Computed values

(001) InY5Se4 surface (space group #87), 8.7 Å film by HSE06 → ionization energy 3.11 eV
NbIrZn (space group P-62m) by PBEsol → electronic density of states near the Fermi level (within about 0.4 eV) 0.732 states/eV per atom
SrMgAu2Zn2 (space group P-3m1) by r2SCAN → ΔE_f -0.57 eV per atom
BiAuSr2 (space group #123), neutral Sr monovacancy, 32-atom cell, from the pure elements by rev-vdW-DF2 (remark: doubtful: it includes the strain energy of another functional's geometry) → defect formation enthalpy ΔH_f 2.39 eV